Calculated properties

| Formula | Case | Method | Remark | Orders of magnitude in uptake-rate ratio, oxidized Cu over SiO2, at 150 °C | Orders of magnitude in uptake-rate ratio, oxidized Cu over SiO2, at 250 °C | Orders of magnitude in uptake-rate ratio, oxidized Cu over SiO2, at 350 °C |
|---|---|---|---|---|---|---|
| Cu2O(100) with 5.6 bridging OH per nm² (a model of copper's native oxide) versus amorphous SiO2 with 4.1 OH per nm² | initial uptake of bis(2,4-dimethylpentadienyl)ruthenium with no inhibitor, precursor at 10 Pa | transition-state theory on rev-vdW-DF2//r2SCAN+rVV10 (no better than guessing on published processes) | this method missed its lab check on sticking probabilities; first steps on ideal surfaces, not a film's selectivity; one patch of a glass that a learned potential made; the slab has a lower form; this approach missed its lab check on selectivity; uptake on SiO2 is rough; uptake on oxidised Cu may be too low | -0.7 | -0.8 | -0.6 |